{"formula": "MgO(111) hydroxylated to 13.1 bridging OH per nm²", "case": "band of the Hf-O stretch of O bonded to Hf and three Mg (mixed with the Mg-O stretch of O bonded to Hf and three Mg; one mode per cell) at the reacting site after the step O-H* + Hf(NMe2)4 → O-Hf(NMe2)3* + HNMe2, cell area 0.9 nm²", "xc": "rev-vdW-DF2", "remark": "such values missed their lab check in r2SCAN+rVV10; the product may have lower forms", "harm. freq. [1/cm]": 659}
{"formula": "TiO2(001) (anatase, hydroxylated, terminal OH at 4.7 nm⁻²)", "case": "N atom (bonded to 2 C) of intact adsorbed 1,2,4-triazole, θ = 0.78 nm⁻²", "xc": "HSE06 ΔSCF on r2SCAN+rVV10 geometries", "remark": "the real surface's full reconstruction is left out", "N 1s binding energy (referenced to the vacuum level of the adsorbate-free surface, calibrated to one measured line) [eV]": 404.79}